r2SCAN+rVV10 gives rhombohedral K3S3SbSe (R3c, no. 161) a low-frequency dielectric constant of 7.1.